1. Cs2Sn2O3 in #166, neutral oxygen vacancy, 28-atom host supercell, chemical potentials taken from the elemental phases: MACE-MPA-0 (machine-learned potential) E_form 3.93 eV
2. HfFe2Ge in #225, neutral hafnium vacancy, 32-atom host supercell, chemical potentials taken from the elemental phases: PBEsol (remark: doubtful) E_form 4.09 eV
3. Y2HfN3 in #164, neutral yttrium antisite on the hafnium site, 24-atom host supercell, chemical potentials taken from the elemental phases: PBEsol E_form 0.26 eV
4. Ga2Al2NP3 in R3m, neutral P-on-N antisite, 32-atom cell, from the pure elements: r2SCAN E_form -0.42 eV
5. TiAl2 in #139, neutral aluminum vacancy, titanium-rich, 27 atoms/cell: MACE-MPA-0 (machine-learned potential) (remark: doubtful: it relaxed to a cell whose proportions differ from the given one's by over 8%) E_form 1.12 eV
6. In6Se3S2 in C2/m, neutral S vacancy, 33-atom cell, from the pure elements: HSE06 (remark: doubtful: it includes the strain energy of another functional's geometry) E_form 1.53 eV
7. LaNi2O4 in #88, neutral lanthanum vacancy, 28-atom host supercell, chemical potentials taken from the elemental phases: HSE06 (remark: doubtful: it includes the strain energy of another functional's geometry) E_form 10.45 eV
8. ordered Sn0.0625Ge0.875Si0.0625 in #160, neutral hydrogen at an interstitial site, 48-atom host supercell, chemical potentials taken from the elemental phases: MACE-MPA-0 (machine-learned potential) E_form 0.99 eV
9. InGa3Al2As6 in Pm, neutral As vacancy (site 2 of 6), 48-atom cell, from the pure elements: LDA (remark: doubtful: it includes the strain energy of another functional's geometry) E_form 3.98 eV
10. ordered Hf0.25Ti0.75Zn2 in #156, neutral titanium vacancy (next to 4 Ti and 12 Zn), 36-atom host supercell, chemical potentials taken from the elemental phases: PBEsol E_form 2.25 eV
11. RhPt3Pd3 in #148, neutral palladium antisite on the platinum site, 28-atom host supercell, chemical potentials taken from the elemental phases: PBEsol E_form 0.06 eV
12. KNaMg2P2 in #99, neutral potassium antisite on the sodium site, 24-atom host supercell, chemical potentials taken from the elemental phases: r2SCAN E_form -0.19 eV
13. Pb4Sn3S5Se2 in #8, neutral lithium at an interstitial site, 42-atom host supercell, chemical potentials taken from the elemental phases: PET-MAD-S 1.6 (machine-learned potential) E_form -0.91 eV
14. NbSi4C5 in #156, neutral lithium at an interstitial site, 70-atom host supercell, chemical potentials taken from the elemental phases: TPSS (remark: doubtful: it includes the strain energy of another functional's geometry) E_form 0.58 eV
15. Ta2NbWC2 in P3m1, neutral Ta vacancy (site 1 of 2), 24-atom cell, from the pure elements: r2SCAN+rVV10 E_form 5.38 eV
16. Sr3Ag2Ga7 in #12, neutral gallium vacancy (site 1 of 3), 36-atom host supercell, chemical potentials taken from the elemental phases: r2SCAN E_form 1.27 eV
17. Ca2Rh3AlSi4 in #115, neutral rhodium antisite on the calcium site, 30-atom host supercell, chemical potentials taken from the elemental phases: vdW-DF3-opt1 (remark: doubtful: it includes the strain energy of another functional's geometry) E_form 2.09 eV
18. Y2Ga3Al3 in R-3m, neutral Al-on-Ga antisite, 32-atom cell, from the pure elements: PET-OMAD-S (machine-learned potential) E_form 0.15 eV
19. NbPt9Zn2 in #123, neutral platinum vacancy (site 4 of 4), 24-atom host supercell, chemical potentials taken from the elemental phases: HSE06 (remark: doubtful: it includes the strain energy of another functional's geometry) E_form 2.01 eV
20. MgRh4In3 in #139, neutral rhodium vacancy, 32-atom host supercell, chemical potentials taken from the elemental phases: PBEsol E_form 1.04 eV
21. CaAu10Ag2 in P-1, neutral Ag vacancy, 26-atom cell, from the pure elements: r2SCAN E_form 0.69 eV
22. AlNbO4 (aluminium niobate) in #216, neutral niobium vacancy, 24-atom host supercell, chemical potentials taken from the elemental phases: SCAN (remark: doubtful: it includes the strain energy of another functional's geometry) E_form 20.35 eV
23. CoNi3Cu2Al6 in Amm2, neutral Ni vacancy (site 3 of 3), 24-atom cell, from the pure elements: HSE06 (remark: doubtful: it includes the strain energy of another functional's geometry) E_form 1.28 eV
24. In6Al2P7Sb in R3m, neutral P-on-In antisite (site 4 of 6), 48-atom cell, from the pure elements: PET-OMat-S+D3(BJ) (machine-learned potential) E_form 0.81 eV